Computed values

Calculations on Mo((CH3)3CN)2(N(CH3)2)2 adsorbed on Mo(110) precovered with 2.3 (CH3)3CN per nm² (1.75 nm² cell) with rev-vdW-DF2 (remark: a rough estimate, and no saddle; the path's top lies elsewhere) yield an energy to press the molecule through the layer, relative to the gas of 0.58 eV.
With HSE06 ΔSCF on r²SCAN+rVV10 geometries, we obtain for a Zn atom (in C2H5Zn; bonded to C, and to As of the surface) of the adsorbed product of the step ZnEt2 → ZnEt* + Et* on clean InAs(110) surface (coverage 0.64 per nm²) (remark: not checked against measurements; the product may have lower forms) a core-level Zn 2p3/2 binding-energy shift (relative to Zn bonded to 2 C in gaseous ZnEt2) of -1.14 eV.
With r²SCAN with semicore states, we obtain for the 24 Ga atoms in amorphous Ga-Zn oxide (Ga:Zn = 1:2) (defect-free, quenched sample 3) (remark: such values missed their lab check; a learned potential made the glass) a mean size of the quadrupole coupling C_Q of ⁷¹Ga (over all) of 15.4 MHz and a mean size of the quadrupole coupling C_Q of ⁷¹Ga (over the 23 bonded to 4 O) of 15.8 MHz.
Calculations on gaseous TeCl(OSiMe3) (name: chloro(trimethylsiloxo)tellurium) with binary-encounter-Bethe (BEB) theory on Hartree-Fock orbitals with an ωB97M-V threshold (remark: this method missed its lab check) yield a peak total electron-impact ionization cross section of 20.4 Å².